DFT results

β-Si₃N₄(0001) surface with 6.0 NH₂ and 6.0 NH groups per nm², etch step (*N)2(*NH)SiF + HF(g) + H2O(g) → (*N)2SiF2···*NH2 + H2O(g) (HF adding across the Si-N back bond (to *NH), with H2O as the proton's relay), simulation cell with a 1.50 nm² cross-section parallel to the surface; r2SCAN+rVV10; ZPE correction to E_a (from the adsorbed state): -0.11 eV; ZPE correction to the transition-state energy (vs. separated reactants): 0.06 eV; ZPE correction to ΔE_coads of both molecules before reaction: 0.16 eV; zero-point vibrational energy correction to the overall reaction energy, separated reactants to separated products: 0.14 eV
α-cristobalite SiO₂(101) surface with 4.9 single silanol groups/nm², reaction O-Sn(NMe2)3* + H2S → O-Sn(NMe2)2(SH)* + HNMe2 (co-reactant's ligand exchange; following O-H* + Sn(NMe2)4 → O-Sn(NMe2)3* + HNMe2; the grafted Sn is bonded to one O of the surface), calculated in a cell of 1.63 square nanometers; r2SCAN+rVV10; zero-point correction to the activation barrier (from an intermediate): -0.01 eV; ZPE correction to the TS energy (relative to separated reactants): 0.18 eV; ZPE correction to E_ads (before reaction): 0.08 eV; change in zero-point energy from isolated reactants to isolated products: 0.13 eV
Si(110), with one F on each top Si atom, etch step (*Si)(*SiF)SiF2 + F2(g) → (*Si)SiF3 + *SiF2 (F2 breaking the Si-Si chain bond; once the site has reacted with 1 F2), 1.25 nm² cell; r2SCAN+rVV10; barrier ZPE correction (referenced to the adsorbed initial state): -0.02 eV; zero-point energy correction to the TS energy with respect to the isolated reactants: 0.00 eV; ZPE correction to E_ads (before reaction): 0.02 eV